DFT results

Task: estimate the DFT (PBE) result for ZrSiC2 (R3m) (remark: doubtful: the cell is unstable against strain in DFT).
Answer: elastic constant C11 278.0 GPa, elastic constant C12 85.31 GPa, elastic constant C13 92.03 GPa, elastic constant C33 353.4 GPa and elastic constant C44 -6.51 GPa

Task: estimate the r2SCAN meta-GGA result for pyrite-type palladium disulfide (Pa-3) (remark: doubtful: the cell is unstable against strain in DFT).
Answer: elastic constant C11 87.20 GPa, elastic constant C12 110.8 GPa and elastic constant C44 35.61 GPa

Task: estimate the DFT (PBE) result for TaBiBa2O6 (R-3) (remark: doubtful: the cell is unstable against strain in DFT).
Answer: elastic constant C11 112.0 GPa, elastic constant C12 185.8 GPa, elastic constant C13 85.03 GPa, elastic constant C33 173.1 GPa and elastic constant C44 -63.15 GPa

Q: What does PET-OMat-S (machine-learned potential) give for WNi (R-3m)?
A: The elastic constant C11 is 259.8 GPa, the elastic constant C12 is 256.2 GPa, the elastic constant C13 is 131.2 GPa, the elastic constant C33 is 391.3 GPa and the elastic constant C44 is 67.31 GPa.

Q: What does PET-OMat-S (machine-learned potential) give for PtCoFe (P3m1)?
A: The elastic constant C11 is 282.4 GPa, the elastic constant C12 is 115.6 GPa, the elastic constant C13 is 132.2 GPa, the elastic constant C33 is 318.3 GPa and the elastic constant C44 is 4.78 GPa.

Task: estimate the PET-OMat-S (machine-learned potential) result for bcc indium.
Answer: elastic constant C11 43.29 GPa, elastic constant C12 35.20 GPa and elastic constant C44 -0.10 GPa

Q: What does rev-vdW-DF2 give for Ag2As2SnS6 (P-3) (remark: doubtful: it relaxed to a cell whose proportions differ from the given one's by over 8%)?
A: The elastic constant C11 is 102.1 GPa, the elastic constant C12 is 42.74 GPa, the elastic constant C13 is 17.16 GPa, the elastic constant C33 is 6.60 GPa and the elastic constant C44 is -1.45 GPa.

Q: What does MACE-MPA-0 (machine-learned potential) give for SrPbO3 (P3m1)?
A: The elastic constant C11 is -2.87 GPa, the elastic constant C12 is 163.8 GPa, the elastic constant C13 is 45.23 GPa, the elastic constant C33 is 97.44 GPa and the elastic constant C44 is 40.95 GPa.

Q: What does SevenNet-l3i5 (machine-learned potential) give for InCuF4 (R-3m)?
A: The elastic constant C11 is 111.7 GPa, the elastic constant C12 is 67.90 GPa, the elastic constant C13 is 54.13 GPa, the elastic constant C33 is 86.51 GPa and the elastic constant C44 is -11.99 GPa.

Task: estimate the SevenNet-l3i5 (machine-learned potential) result for Ni2OsSi (Fm-3m) (at the lattice parameters of MnNi2Si).
Answer: elastic constant C11 185.8 GPa, elastic constant C12 290.6 GPa and elastic constant C44 -169.9 GPa

Task: estimate the PET-OMat-S (machine-learned potential) result for AlNi2PtCu4 (R-3m).
Answer: elastic constant C11 272.6 GPa, elastic constant C12 128.2 GPa, elastic constant C13 95.72 GPa, elastic constant C33 304.1 GPa and elastic constant C44 28.91 GPa

Task: estimate the MACE-MPA-0 (machine-learned potential) result for Pt3Fe5 (Im-3m).
Answer: elastic constant C11 189.8 GPa, elastic constant C12 229.3 GPa and elastic constant C44 125.8 GPa

Task: estimate the PET-OMAD-S (machine-learned potential) result for Mg3P (Pm-3m).
Answer: elastic constant C11 43.78 GPa, elastic constant C12 43.61 GPa and elastic constant C44 20.10 GPa

Q: What does MACE-MPA-0 (machine-learned potential) give for ZnPb3Se4 (R-3m)?
A: The elastic constant C11 is 44.12 GPa, the elastic constant C12 is 61.60 GPa, the elastic constant C13 is 40.88 GPa, the elastic constant C33 is 78.43 GPa and the elastic constant C44 is 18.57 GPa.

Task: estimate the DFT (PBEsol) result for tantalum metal (Fm-3m) (remark: doubtful: the cell is unstable against strain in DFT).
Answer: elastic constant C11 106.5 GPa, elastic constant C12 249.2 GPa and elastic constant C44 52.77 GPa

Q: What does PET-OMAD-S (machine-learned potential) give for V6BiN2 (P312)?
A: The elastic constant C11 is 146.0 GPa, the elastic constant C12 is 260.0 GPa, the elastic constant C13 is 146.8 GPa, the elastic constant C33 is 271.0 GPa and the elastic constant C44 is 61.32 GPa.

Task: estimate the PET-OMat-S (machine-learned potential) result for Zn4Mn3Mo (P4/mmm).
Answer: elastic constant C11 107.7 GPa, elastic constant C12 134.0 GPa, elastic constant C13 89.24 GPa, elastic constant C33 149.1 GPa and elastic constant C44 90.59 GPa

Task: estimate the PET-OMAD-S (machine-learned potential) result for AlAg2Pt2As (P4mm).
Answer: elastic constant C11 143.9 GPa, elastic constant C12 108.9 GPa, elastic constant C13 95.55 GPa, elastic constant C33 196.4 GPa and elastic constant C44 -53.69 GPa

Q: What does DFT (PBEsol) give for BeTe3 (P-421m) (remark: doubtful: the cell is unstable against strain in DFT)?
A: The elastic constant C11 is 48.12 GPa, the elastic constant C12 is 59.69 GPa, the elastic constant C13 is 18.28 GPa, the elastic constant C33 is 24.99 GPa, the elastic constant C44 is 3.39 GPa and the arithmetic mean of the Voigt and Reuss shear moduli is 9.43 GPa.

Q: What does DFT (PBE) give for PtCo (Pm-3m) (remark: doubtful: the cell is unstable against strain in DFT)?
A: The elastic constant C11 is 117.4 GPa, the elastic constant C12 is 252.7 GPa and the elastic constant C44 is 122.8 GPa.

Task: estimate the PET-OMat-S (machine-learned potential) result for TiGe (F-43m) (remark: doubtful: the cell is unstable against strain in DFT).
Answer: elastic constant C11 55.56 GPa, elastic constant C12 61.91 GPa and elastic constant C44 -8.68 GPa

Task: estimate the rev-vdW-DF2 result for PbSnS2 (P4mm) (remark: doubtful: the cell is unstable against strain in DFT).
Answer: elastic constant C11 31.27 GPa, elastic constant C12 73.87 GPa, elastic constant C13 19.26 GPa, elastic constant C33 30.92 GPa and elastic constant C44 6.38 GPa

Task: estimate the DFT (PBE) result for B2 RuNb (Pm-3m) (remark: doubtful: the cell is unstable against strain in DFT).
Answer: elastic constant C11 141.5 GPa, elastic constant C12 282.5 GPa and elastic constant C44 71.81 GPa

Task: estimate the MACE-MPA-0 (machine-learned potential) result for PbZnS2 (R-3m).
Answer: elastic constant C11 75.26 GPa, elastic constant C12 72.91 GPa, elastic constant C13 51.76 GPa, elastic constant C33 119.5 GPa and elastic constant C44 24.90 GPa

Task: estimate the EAM (force field) result for CsCl-type CuPd.
Answer: elastic constant C11 126.6 GPa, elastic constant C12 146.1 GPa and elastic constant C44 80.21 GPa

Q: What does MACE-MPA-0 (machine-learned potential) give for KFe2BiAs (I4mm)?
A: The elastic constant C11 is 38.19 GPa, the elastic constant C12 is 40.66 GPa, the elastic constant C13 is 20.26 GPa, the elastic constant C33 is 43.10 GPa and the elastic constant C44 is 14.83 GPa.

Task: estimate the MACE-MPA-0 (machine-learned potential) result for Ta2LaCs2O8 (P4/mmm).
Answer: elastic constant C11 167.6 GPa, elastic constant C12 2.68 GPa, elastic constant C13 28.99 GPa, elastic constant C33 69.87 GPa and elastic constant C44 -9.53 GPa

Q: What does r2SCAN meta-GGA give for AlWNb (P-6m2) (remark: doubtful: the cell is unstable against strain in DFT)?
A: The elastic constant C11 is 348.3 GPa, the elastic constant C12 is 168.3 GPa, the elastic constant C13 is 45.62 GPa, the elastic constant C33 is 423.1 GPa and the elastic constant C44 is -55.38 GPa.

Q: What does DFT (PBE) give for scandium tantalate (I41/a) (remark: doubtful: the cell is unstable against strain in DFT)?
A: The elastic constant C11 is 284.1 GPa, the elastic constant C12 is 159.7 GPa, the elastic constant C13 is 64.20 GPa, the elastic constant C33 is 212.8 GPa and the elastic constant C44 is 1.53 GPa.

Q: What does MACE-MPA-0 (machine-learned potential) give for Ba2SiMnS6 (P-3m1)?
A: The elastic constant C11 is 86.65 GPa, the elastic constant C12 is 36.70 GPa, the elastic constant C13 is 24.89 GPa, the elastic constant C33 is 92.87 GPa and the elastic constant C44 is -3.07 GPa.

Task: estimate the PET-OMat-S (machine-learned potential) result for CoCu (Pm-3m).
Answer: elastic constant C11 148.0 GPa, elastic constant C12 173.9 GPa and elastic constant C44 138.0 GPa

Q: What does PET-OMat-S (machine-learned potential) give for Mn2CuAuAs2 (P-4m2)?
A: The elastic constant C11 is 85.21 GPa, the elastic constant C12 is 102.9 GPa, the elastic constant C13 is 60.25 GPa, the elastic constant C33 is 109.4 GPa and the elastic constant C44 is 7.87 GPa.